Calculated properties

crystal, symmetry, case, theory, remark, length of the most stretched Pt–Pt bond at 3.8% tensile strain [angstrom], length of the most stretched Pt–Pt bond at 5% tensile strain [angstrom]
Pt, Fm3̄m, [110] tensile deformation with full transverse and shear relaxation, r2SCAN meta-GGA, "a lower, probably false magnetic state was set aside", 2.890, 2.925